Computed values

[PBEsol on HSE06 geometries] monoclinic zirconia (space group P2_1/c), pair made of Y substituting for Zr and Si substituting for Zr, charge 0, spin 1/2, about C1 symmetry, nucleus: Zr with 7 O at 2.05 to 2.22 Å, 2.19 Å from the atom with the most spin (remark: a lower, rearranged state exists): atomic spin population (Voronoi partitioning) = -0.011 electrons
[r2SCAN+rVV10] C2H4 on clean GaAs(110), undissociated, 0.74 molecules/nm²: shortest bond from adsorbate C to surface Ga = 2.58 Å, largest change in C-C bond length on adsorption = 0.018 Å, largest change in C-H bond length on adsorption = 0.003 Å
[r2SCAN+rVV10] tantalum (110) surface, bare before adsorption, with 9.8 × 10¹⁴ Cl atoms/cm² adsorbed, surface area of 0.92 nm² per cell (remark: from a provisional projection): mean Cl-Ta ICOHP for added Cl bonded to 3 Ta = -2.42 eV, mean ICOBI per Cl–Ta bond, added Cl with 3 Ta neighbors = 0.32
[LAK on r2SCAN geometries] amorphous oxide of In and Ga in the atomic ratio 1:1, In atom (bonded to 5 O; to 6 O without the defect; 3.91 Å from the defect) at interstitial H (charge +1; as a hydroxyl; nearest metals In at 2.5 Å, In at 2.6 Å, In at 2.7 Å, Ga at 2.8 Å and Ga at 2.8 Å) (remark: such values missed their lab check, which had only other elements; a learned potential made the glass; includes a lasting rearrangement of the glass): ¹¹⁵In quadrupolar coupling constant C_Q = 310 MHz
[r2SCAN+rVV10//rev-vdW-DF2] reaction Hf(N(CH3)2)4* → Hf(N(CH3)2)3* + N(CH3)2* on Si-terminated HfSi(210) (axes b < c < a) (remark: the same calculation in rev-vdW-DF2 missed its lab check): activation energy from the adsorbed reactant = 0.48 eV, energy of the activated complex relative to the reactant in the gas phase = -2.60 eV
[PBEsol] 4-atom Zn cluster on α-SiO2(101) (cristobalite) with a surface F density of 4.9 nm⁻², most stable configuration found, no reaction with the surface (remark: the same calculation in r2SCAN+rVV10 missed its lab check): binding energy per atom relative to isolated adatoms (positive = bound) = 0.37 eV, adatom detachment energy (one atom, final state an isolated adatom) = 0.96 eV, excess energy per atom relative to the bulk metal = 1.18 eV, mean adsorption energy per atom relative to free atoms (positive = exothermic) = 0.40 eV, energy cost of dividing into two surface-bound clusters with 2 and 2 atoms = 1.25 eV
[r2SCAN+rVV10] clean Ru(0001), loss peak (mostly the symmetric C-H stretch of CH2 bonded to C and three Ru) in the infrared difference spectrum (after less before, reacting groups only, field normal to the surface, 20 cm-1 line width) of the step ZnEt* → Zn* + Et* (earlier: ZnEt2 dissociates at its bond to Et), in-plane cell area of 1.0 nm² (remark: such values missed their lab check in r2SCAN+rVV10; the product may have lower forms): ω_harm = 2369 cm⁻¹
[DD-PBE0 on HSE06 geometries] monoclinic hafnium oxide (space group P2_1/c), pair made of an O-site vacancy and S substituting for O, charge -1, spin 1/2, on the O site with 3 Hf at a mean 2.08 Å and the O site with 3 Hf at a mean 2.08 Å, about C1 symmetry, nucleus: Hf with 5 O at 2.12 to 2.37 Å and 1 S at 2.37 Å, with the most spin (remark: hardly checked against measurements for such a metal; this charge is never the stable one; the orbital term is left out, and may be large; the isotropic part lacks core polarization): isotropic component of the ¹⁷⁷Hf hyperfine tensor = 12.3 MHz, axial part (A∥ − A_iso)/2 of the ¹⁷⁷Hf hyperfine tensor = -7.69 MHz
[ωB97M-V/SMD//B3LYP-D4] reaction CH3C(O)OOH + Si(OH)3(Ge(SiH3)3) → CH3COOH + Si(OH)3(OGe(SiH3)3) in aqueous solution, undissociated solutes at 1 mol L⁻¹ in pure water, no explicit solvent molecules (remark: checked against only a few measurements): free energy of reaction ΔG_r (T = 25 °C) = -443.3 kJ mol⁻¹, reaction energy (electronic, no ZPE or thermal corrections) = -453.0 kJ mol⁻¹
[r2SCAN+rVV10] amorphous HfF4, ligand transfer F* + SiCl2(CH3)2 → Cl* + SiFCl(CH3)2, which hands Cl to a top Hf atom (originally bonded to 6 F), 1.39 nm² cell (remark: not checked against measurements; one site of one small amorphous model): energy of the deepest well located, relative to the separated reactants = -1.25 eV, reaction energy from the most stable bound state found to the separated products = 0.96 eV
[HSE06] rutile tin dioxide, Fe substituting for Sn, spin-polarized, total moment 3 μB at charge state +1 and 4 μB at charge state 0 (remark: a lower electronic state was found; such values missed their lab check): FWHM at 0 K of the luminescence from electron capture by a centre of charge +1 = 0.57 eV
[r2SCAN+rVV10] a-SiO_x with x = 1.75 (simulation cell: Si40O70), reaction Si-Si + NH3 → Si-NH2 + H-Si of one molecule with one Si-Si bond, representative site, bond length 2.35 Å, first shell of attacked Si: 3 O + 1 Si, first shell of leaving Si: 3 O + 1 Si at 102°, 103°, 132° to the bond (remark: the glass is a bond-switching model; other bonds change too): change in zero-point energy from the isolated gas molecule and empty glass to the transition state = -0.03 eV, zero-point energy correction to the reaction energy (relative to the free gas and the empty glass) = 0.12 eV